Relaxed structures from a DFT study of Si on C's site at the C core of the 90° Shockley partial in SiC (F-43m)

They can include metastable forms and reference structures, such as a clean host or a free molecule. Learned potentials proposed many of the starting structures, and made any amorphous part.

The defect in the dipole's cell (C287Si289, charge +2), relaxed in r2SCAN:
576
Lattice="15.0888 -15.1411 0.0158 16.9147 15.1411 -0.0209 0 0 12.3218" pbc="T T T"
Si 17.462 -12.28 0.011
C 12.054 -10.419 0.011
Si 13.839 -9.779 0.01
C 8.44 -7.888 0.016
C 13.822 -7.885 0.007
Si 15.606 -7.255 0.006
C 15.64 -5.365 0.006
C 20.933 -5.371 0.005
Si 22.707 -4.775 0.022
Si 6.602 -4.701 0.01
Si 17.425 -4.735 0.004
C 22.767 -2.876 0.02
C 27.869 -2.923 0.018
C 6.528 -2.806 0.006
C 12.184 -2.826 0.002
C 17.521 -2.846 0.003
Si 2.885 -2.198 0.01
Si 14.022 -2.202 0.003
Si 19.311 -2.219 0.001
C 2.633 -0.308 0.028
C 14.272 -0.317 0.004
Si 0.825 0.324 0.003
Si 6.049 0.37 0.021
C 27.269 2.143 0.011
C 16.266 2.21 -0.003
Si 18.067 2.845 -0.005
Si 29.055 2.828 -0.003
Si 12.82 2.899 -0.002
C 18.147 4.734 -0.001
C 23.54 4.679 0.024
C 12.864 4.763 0.003
Si 25.347 5.326 0.005
Si 14.628 5.377 0
Si 19.943 5.358 0.003
C 9.343 7.247 -0.004
C 14.638 7.253 0.003
C 19.965 7.254 0
Si 11.11 7.846 0.018
Si 16.403 7.887 -0.002
Si 21.754 7.886 0.004
C 11.094 9.711 0.049
C 16.37 9.774 -0.005
C 21.733 9.788 -0.005
Si 12.844 10.348 0.008
Si 18.134 10.408 -0.008
C 18.042 12.299 -0.015
Si 14.499 12.898 -0.009
Si 10.916 0.504 0.123
Si 23.51 2.758 0.077
Si 24.548 -2.299 0.17
C 25.178 -0.481 0.764
Si 8.795 0.513 1.181
C 26.679 -0.504 1.387
C 14.742 -10.405 1.549
C 20.033 -10.363 1.531
Si 16.508 -9.768 1.547
C 11.129 -7.889 1.547
C 16.492 -7.883 1.545
C 21.779 -7.876 1.538
Si 12.929 -7.256 1.548
Si 23.549 -7.288 1.548
Si 18.262 -7.248 1.544
C 12.962 -5.354 1.548
C 18.292 -5.366 1.543
C 7.549 -5.301 1.546
Si 9.365 -4.668 1.51
Si 14.767 -4.732 1.547
Si 20.066 -4.75 1.545
C 20.147 -2.864 1.539
C 14.867 -2.838 1.549
C 9.405 -2.735 1.454
Si 11.325 -2.16 1.527
Si 16.68 -2.205 1.543
C 22.166 -0.377 1.489
C 16.899 -0.317 1.536
Si 18.71 0.316 1.517
Si 30.213 0.311 1.528
C 3.264 2.231 1.534
C 13.637 2.219 1.539
C 18.94 2.204 1.533
C 8.445 2.322 1.469
Si 20.772 2.816 1.54
Si 4.982 2.911 1.515
Si 15.417 2.852 1.539
Si 10.198 2.951 1.527
C 15.491 4.736 1.54
C 20.837 4.716 1.543
C 26.243 4.663 1.539
C 10.218 4.797 1.537
Si 6.697 5.409 1.509
Si 11.99 5.38 1.543
Si 17.27 5.37 1.539
C 17.291 7.26 1.539
C 22.665 7.252 1.546
Si 13.754 7.869 1.546
Si 19.071 7.892 1.538
C 13.725 9.744 1.549
C 19.045 9.788 1.535
Si 15.475 10.39 1.538
Si 20.823 10.429 1.534
C 15.39 12.276 1.53
Si 17.128 12.928 1.527
C 16.919 14.82 1.525
C 13.062 -12.938 1.55
Si 14.823 -12.292 1.552
Si 11.133 -9.805 1.553
Si 7.543 -7.235 1.558
C 23.548 -5.438 1.555
Si 25.3 -4.839 1.622
C 3.831 -2.813 1.555
Si 21.921 -2.267 1.554
Si 27.001 -2.347 1.576
Si 5.613 -2.15 1.567
C 5.342 -0.26 1.611
C 11.726 -0.299 1.587
Si 3.482 0.348 1.563
Si 13.483 0.333 1.556
Si 26.273 2.73 1.56
Si 22.645 5.332 1.565
C 11.993 7.241 1.554
C 25.282 -2.992 1.71
C 24.37 2.114 1.654
Si 23.911 0.244 1.91
C 9.082 -0.278 2.911
Si 8.592 -2.114 3.027
C 29.317 -0.339 3.025
Si 21.325 0.273 3.023
Si 27.459 0.264 2.987
Si 7.578 2.956 3.018
C 7.58 4.806 3.044
C 15.722 -12.925 3.091
Si 17.468 -12.281 3.093
C 12.054 -10.421 3.089
C 17.398 -10.399 3.087
Si 13.838 -9.78 3.088
Si 19.15 -9.755 3.081
C 8.441 -7.885 3.095
C 13.824 -7.886 3.086
C 19.133 -7.884 3.083
Si 15.608 -7.255 3.085
Si 20.896 -7.27 3.08
Si 10.236 -7.233 3.084
C 15.644 -5.365 3.084
C 20.905 -5.412 3.084
C 10.254 -5.305 3.072
Si 22.671 -4.843 3.089
Si 12.077 -4.707 3.087
Si 17.429 -4.734 3.083
Si 6.652 -4.643 3.092
C 22.678 -3.016 3.085
C 27.874 -2.918 3.112
C 12.155 -2.806 3.096
C 17.528 -2.846 3.08
C 6.649 -2.672 3.091
Si 2.878 -2.2 3.09
Si 14.012 -2.195 3.091
Si 19.317 -2.221 3.077
C 2.641 -0.307 3.091
C 14.268 -0.309 3.11
C 19.53 -0.332 3.058
Si 0.84 0.325 3.078
Si 16.076 0.327 3.088
Si 10.857 0.354 3.096
C 11.009 2.239 3.061
C 16.269 2.213 3.079
C 21.646 2.161 3.094
C 27.255 2.162 3.067
C 5.825 2.351 3.067
Si 18.07 2.848 3.075
Si 29.043 2.823 3.063
Si 12.786 2.857 3.075
C 12.845 4.733 3.081
C 18.151 4.74 3.078
C 23.54 4.688 3.124
Si 25.35 5.33 3.085
Si 9.343 5.404 3.073
Si 14.618 5.362 3.08
Si 19.947 5.365 3.081
C 14.632 7.242 3.083
C 9.341 7.256 3.08
C 19.974 7.268 3.078
Si 11.112 7.844 3.098
Si 16.4 7.881 3.08
Si 21.768 7.908 3.081
C 11.101 9.697 3.123
C 16.369 9.768 3.077
C 21.764 9.83 3.073
Si 12.842 10.348 3.096
Si 18.132 10.406 3.074
C 18.039 12.295 3.067
Si 14.489 12.911 3.063
Si 6.003 0.506 3.2
Si 23.522 2.769 3.18
Si 24.361 -2.349 3.259
C 23.833 -0.511 3.737
Si 8.117 0.519 4.268
C 22.294 -0.499 4.409
C 26.759 -0.383 4.546
C 13.047 -12.939 4.625
Si 14.816 -12.297 4.629
C 14.738 -10.408 4.629
C 20.032 -10.361 4.63
Si 11.152 -9.779 4.629
Si 16.506 -9.771 4.627
C 11.14 -7.873 4.623
C 16.49 -7.885 4.626
C 21.78 -7.876 4.621
Si 18.259 -7.252 4.622
Si 23.549 -7.281 4.635
Si 7.542 -7.232 4.635
Si 12.936 -7.248 4.625
C 12.969 -5.352 4.622
C 18.287 -5.373 4.624
C 23.549 -5.426 4.641
C 7.549 -5.302 4.632
Si 20.059 -4.764 4.621
Si 9.363 -4.669 4.624
Si 14.772 -4.73 4.624
C 20.133 -2.889 4.62
C 3.817 -2.83 4.624
C 14.876 -2.84 4.623
C 9.398 -2.736 4.622
Si 21.902 -2.327 4.606
Si 26.977 -2.278 4.628
Si 5.585 -2.154 4.628
Si 16.688 -2.204 4.62
C 16.916 -0.317 4.618
Si 3.429 0.343 4.645
Si 13.423 0.342 4.646
Si 18.718 0.32 4.599
Si 30.176 0.31 4.58
C 3.259 2.232 4.622
C 13.625 2.221 4.62
C 18.934 2.209 4.614
C 8.435 2.323 4.554
Si 20.759 2.828 4.615
Si 26.346 2.812 4.632
Si 4.98 2.915 4.622
Si 10.192 2.909 4.597
Si 15.413 2.85 4.617
C 15.488 4.735 4.62
C 20.832 4.726 4.622
C 26.281 4.714 4.619
C 10.214 4.77 4.608
Si 6.699 5.406 4.595
Si 11.985 5.368 4.622
Si 17.27 5.369 4.618
Si 22.638 5.355 4.639
C 11.992 7.229 4.631
C 17.29 7.257 4.619
C 22.661 7.266 4.625
Si 13.754 7.861 4.625
Si 19.07 7.889 4.619
C 13.729 9.734 4.627
C 19.042 9.782 4.614
Si 15.474 10.392 4.616
Si 20.819 10.421 4.614
C 15.387 12.283 4.606
Si 17.126 12.93 4.605
C 16.908 14.824 4.59
Si 25.309 -4.832 4.672
C 25.29 -2.978 4.723
Si 11.288 -2.16 4.651
C 5.188 -0.284 4.68
C 11.561 -0.272 4.693
C 24.561 2.147 4.723
Si 25.012 0.261 4.919
C 7.827 -0.286 5.981
Si 21.476 0.27 6.034
Si 19.326 -2.218 6.15
Si 8.322 -2.147 6.1
C 19.606 -0.333 6.098
C 29.373 -0.341 6.131
Si 16.07 0.325 6.148
Si 27.58 0.262 6.086
C 21.679 2.167 6.127
C 5.874 2.259 6.146
Si 7.584 2.942 6.106
C 7.578 4.794 6.13
Si 9.344 5.39 6.147
C 18.042 12.299 6.148
Si 14.488 12.905 6.143
C 15.715 -12.926 6.172
Si 17.462 -12.28 6.173
C 12.057 -10.415 6.17
C 17.397 -10.395 6.168
Si 13.839 -9.777 6.17
Si 19.148 -9.739 6.163
C 8.442 -7.879 6.175
C 13.824 -7.882 6.167
C 19.138 -7.866 6.163
Si 15.608 -7.253 6.166
Si 20.906 -7.251 6.161
Si 10.241 -7.241 6.164
C 15.643 -5.362 6.166
C 20.929 -5.377 6.166
C 10.27 -5.329 6.152
Si 22.701 -4.786 6.177
Si 6.602 -4.699 6.172
Si 12.087 -4.718 6.162
Si 17.429 -4.733 6.163
C 22.757 -2.899 6.178
C 27.863 -2.922 6.162
C 6.529 -2.805 6.168
C 12.185 -2.824 6.162
C 17.531 -2.843 6.161
Si 2.885 -2.198 6.173
Si 14.023 -2.2 6.163
C 2.633 -0.308 6.191
C 14.271 -0.315 6.163
Si 0.823 0.324 6.167
Si 6.05 0.37 6.184
C 16.265 2.212 6.157
C 27.273 2.157 6.162
C 11.06 2.345 6.154
Si 18.066 2.848 6.151
Si 23.534 2.793 6.184
Si 29.052 2.831 6.154
Si 12.819 2.9 6.16
C 18.147 4.736 6.159
C 23.542 4.703 6.173
C 12.863 4.762 6.164
Si 25.351 5.339 6.159
Si 14.628 5.377 6.163
Si 19.943 5.36 6.161
C 9.342 7.244 6.156
C 14.638 7.253 6.166
C 19.965 7.256 6.161
Si 11.112 7.838 6.17
Si 16.403 7.887 6.16
Si 21.754 7.889 6.165
C 11.097 9.697 6.188
C 16.37 9.774 6.158
C 21.733 9.79 6.157
Si 12.841 10.347 6.16
Si 18.134 10.409 6.154
Si 24.529 -2.333 6.3
Si 10.915 0.504 6.284
C 25.074 -0.515 6.71
Si 8.794 0.513 7.345
C 26.593 -0.502 7.477
C 9.405 -2.735 7.615
C 22.139 -0.368 7.641
Si 18.719 0.316 7.647
C 8.444 2.321 7.631
C 13.057 -12.937 7.708
Si 14.819 -12.293 7.712
C 14.74 -10.405 7.71
C 20.032 -10.363 7.692
Si 11.135 -9.801 7.711
Si 16.507 -9.768 7.708
C 11.13 -7.886 7.707
C 16.492 -7.883 7.706
C 21.777 -7.878 7.699
Si 12.93 -7.254 7.708
Si 23.546 -7.295 7.709
Si 7.544 -7.234 7.718
Si 18.261 -7.248 7.704
C 12.963 -5.353 7.708
C 18.292 -5.365 7.704
C 23.546 -5.441 7.718
C 7.55 -5.3 7.708
Si 9.365 -4.667 7.671
Si 14.768 -4.731 7.706
Si 20.064 -4.749 7.703
C 20.147 -2.862 7.7
C 3.832 -2.814 7.717
C 14.868 -2.838 7.707
Si 21.917 -2.262 7.695
Si 26.991 -2.336 7.703
Si 5.614 -2.151 7.729
Si 11.325 -2.159 7.688
Si 16.682 -2.205 7.698
C 11.726 -0.299 7.748
C 16.905 -0.318 7.68
Si 3.483 0.348 7.725
Si 13.484 0.333 7.716
Si 30.184 0.311 7.675
C 3.264 2.231 7.695
C 13.637 2.22 7.7
C 18.945 2.202 7.684
Si 26.278 2.743 7.695
Si 20.778 2.815 7.683
Si 4.982 2.911 7.677
Si 15.417 2.852 7.7
Si 10.198 2.951 7.689
C 15.491 4.736 7.702
C 20.84 4.714 7.698
C 26.246 4.672 7.695
C 10.218 4.796 7.699
Si 22.648 5.332 7.72
Si 6.696 5.407 7.67
Si 11.99 5.379 7.704
Si 17.271 5.37 7.7
C 11.992 7.241 7.714
C 17.291 7.259 7.701
C 22.666 7.252 7.708
Si 13.752 7.87 7.706
Si 19.071 7.891 7.7
C 13.721 9.748 7.708
C 19.045 9.787 7.697
Si 15.472 10.393 7.697
Si 20.824 10.428 7.696
C 15.382 12.28 7.686
Si 17.121 12.929 7.686
C 16.901 14.821 7.681
Si 25.312 -4.883 7.756
C 25.301 -3.045 7.812
C 5.342 -0.26 7.773
Si 23.913 0.322 7.829
C 24.381 2.165 7.757
C 9.084 -0.278 9.073
Si 27.408 0.262 9.14
C 12.051 -10.425 9.249
C 17.397 -10.399 9.248
Si 13.836 -9.782 9.248
Si 19.15 -9.755 9.242
C 13.822 -7.888 9.247
C 19.134 -7.882 9.244
Si 15.607 -7.256 9.246
Si 20.897 -7.269 9.241
Si 10.236 -7.235 9.244
C 15.642 -5.367 9.245
C 20.905 -5.405 9.246
C 10.254 -5.306 9.233
Si 12.077 -4.708 9.247
Si 17.425 -4.736 9.243
C 17.521 -2.848 9.24
Si 2.875 -2.2 9.25
Si 14.013 -2.195 9.25
Si 19.305 -2.222 9.234
Si 8.593 -2.114 9.188
C 2.637 -0.307 9.249
C 19.487 -0.332 9.202
C 29.287 -0.338 9.176
Si 0.834 0.325 9.232
Si 16.082 0.324 9.242
Si 21.253 0.29 9.165
C 11.01 2.239 9.223
C 16.273 2.21 9.237
C 21.637 2.162 9.249
C 27.24 2.16 9.219
C 5.825 2.351 9.229
Si 18.075 2.843 9.231
Si 29.039 2.818 9.22
Si 12.786 2.857 9.237
Si 7.578 2.956 9.18
C 12.844 4.735 9.243
C 18.154 4.735 9.237
C 7.58 4.806 9.205
Si 25.35 5.326 9.242
Si 9.343 5.403 9.234
Si 14.618 5.363 9.242
Si 19.95 5.361 9.24
C 14.631 7.244 9.244
C 9.34 7.256 9.242
C 19.976 7.265 9.239
Si 16.399 7.882 9.24
Si 21.77 7.903 9.244
C 16.366 9.769 9.237
C 21.764 9.827 9.236
Si 18.13 10.405 9.234
C 18.035 12.295 9.226
Si 14.481 12.915 9.217
C 15.72 -12.925 9.251
Si 17.467 -12.281 9.253
C 8.441 -7.889 9.256
Si 22.671 -4.847 9.252
Si 6.653 -4.645 9.254
C 22.678 -2.988 9.251
C 27.86 -2.903 9.261
C 12.155 -2.807 9.256
C 6.649 -2.673 9.253
Si 24.442 -2.524 9.347
C 14.273 -0.31 9.268
Si 10.859 0.353 9.257
Si 23.518 2.754 9.315
C 23.542 4.674 9.283
Si 11.113 7.84 9.26
C 11.099 9.696 9.283
Si 12.839 10.354 9.252
Si 6.004 0.506 9.362
Si 23.734 -0.374 10.013
Si 8.116 0.519 10.428
C 22.029 -0.47 10.665
Si 30.174 0.307 10.732
C 8.436 2.324 10.715
C 16.906 14.823 10.744
C 13.042 -12.942 10.785
Si 14.814 -12.299 10.789
C 14.736 -10.41 10.79
C 20.032 -10.36 10.791
Si 11.153 -9.783 10.79
Si 16.504 -9.772 10.788
C 11.138 -7.877 10.784
C 16.488 -7.887 10.787
C 21.78 -7.873 10.782
Si 12.934 -7.251 10.786
Si 18.256 -7.253 10.784
Si 23.549 -7.281 10.798
Si 7.542 -7.238 10.797
C 12.967 -5.354 10.783
C 18.282 -5.376 10.785
C 23.552 -5.419 10.803
C 7.549 -5.306 10.793
Si 20.05 -4.766 10.787
Si 25.317 -4.847 10.848
Si 9.362 -4.671 10.785
Si 14.77 -4.732 10.785
C 20.113 -2.896 10.785
C 3.816 -2.831 10.784
C 14.873 -2.843 10.784
C 9.399 -2.738 10.783
Si 21.868 -2.324 10.792
Si 26.999 -2.281 10.806
Si 5.584 -2.154 10.789
Si 11.288 -2.161 10.812
Si 16.682 -2.207 10.782
C 26.811 -0.387 10.764
C 5.186 -0.284 10.839
C 16.907 -0.32 10.781
Si 3.428 0.343 10.803
Si 13.428 0.341 10.806
Si 18.702 0.317 10.768
C 3.259 2.232 10.782
C 13.628 2.22 10.781
C 18.933 2.204 10.776
Si 15.416 2.848 10.777
Si 20.755 2.826 10.781
Si 26.361 2.811 10.788
Si 4.98 2.916 10.783
Si 10.193 2.909 10.758
C 15.489 4.734 10.78
C 20.832 4.721 10.785
C 26.278 4.708 10.782
C 10.214 4.771 10.77
Si 22.64 5.338 10.804
Si 6.699 5.407 10.756
Si 11.985 5.37 10.785
Si 17.271 5.366 10.778
C 11.99 7.235 10.797
C 17.29 7.255 10.779
C 22.662 7.255 10.788
Si 13.753 7.865 10.786
Si 19.07 7.887 10.779
C 13.724 9.74 10.787
C 19.041 9.781 10.773
Si 15.472 10.393 10.776
Si 20.819 10.419 10.774
C 15.382 12.284 10.763
Si 17.123 12.93 10.763
C 25.31 -2.979 10.9
C 11.564 -0.272 10.854
C 24.557 2.15 10.906
Si 25.203 0.334 11.409
C 7.826 -0.286 12.14
C 15.715 -12.926 12.332
C 17.398 -10.395 12.329
Si 19.149 -9.738 12.324
C 19.14 -7.865 12.324
Si 10.239 -7.245 12.326
Si 20.908 -7.248 12.323
C 10.268 -5.332 12.313
Si 12.086 -4.72 12.324
Si 8.322 -2.148 12.26
C 19.555 -0.331 12.297
C 29.422 -0.348 12.304
Si 27.658 0.247 12.294
Si 16.071 0.323 12.316
Si 21.386 0.275 12.267
C 21.656 2.161 12.305
C 5.874 2.26 12.307
C 11.061 2.345 12.314
Si 7.585 2.943 12.266
C 7.579 4.795 12.29
Si 9.344 5.391 12.308
